{"formula": "BaAg2Bi2", "sg": "P2_1/m, no. 11", "xc": "r2SCAN+rVV10", "width of the hyperbolic range of photon energy [eV]": 0.38, "chroma C*": 4, "lightness L*": 72, "redness a*": 0.00, "yellowness b*": -4, "least plasma energy over polarisations [eV]": 1.57}
{"formula": "lithium hexafluoroaluminate", "sg": "R3, no. 146", "xc": "DFT (r2SCAN)", "remark": "without LO-TO splitting", "top optical phonon [cm⁻¹]": 608}
{"formula": "LiSc2Tc", "sg": "P4/mmm", "xc": "DFT (PBEsol)", "energy of formation [eV per atom]": -0.12}
{"formula": "KCu2F5", "sg": "Cmmm, no. 65", "xc": "DFT (r2SCAN)", "net moment [μB per atom]": 0.00}
{"formula": "BaPtBi", "sg": "P-6m2, no. 187", "case": "wavelength: 633, thickness: 10", "xc": "DFT (PBEsol)", "mean absorption of a small sphere in water from 400 to 700 nm [μm² per μm³]": 19.8, "mean absorption of a small sphere in water from 700 to 1350 nm [μm² per μm³]": 3.7, "mean ε2 of the transitions between bands from 800 to 2500 nm": 13.8}
{"formula": "CsAlS2", "sg": "C2/c, no. 15", "xc": "DFT-LDA", "depth of absorption at 30.4 nm by TDDFT [nm]": 198.7, "depth of absorption at 58.4 nm by TDDFT [nm]": 15.7, "reflectance at 30.4 nm by TDDFT [%]": 0.24, "reflectance at 58.4 nm by TDDFT [%]": 7.1, "depth of absorption at 30.4 nm over that at 58.4 nm": 12.7}
{"formula": "(NO2)AgF4", "sg": "I4/m", "xc": "r2SCAN+rVV10", "net moment [μB per atom]": 0.00}
{"formula": "AgCa2YS4", "sg": "P2/m, no. 10", "xc": "DFT (r2SCAN)", "volume [Å³ per atom]": 22.3}